First-principles data

1. tetragonal CaIn₄Nb₅ (P4/mmm): DFT (r2SCAN) formation energy -0.15 eV/atom
2. cubic F₆GaIn (Fm3̄m): HSEsol formation energy -2.74 eV/atom
3. monoclinic CaO₆Sr₅ (C2/m): DFT (r2SCAN) formation energy -3.01 eV/atom
4. rhombohedral Al₃Ga₂I₉Se (R3̄): DFT (r2SCAN) formation energy -0.70 eV/atom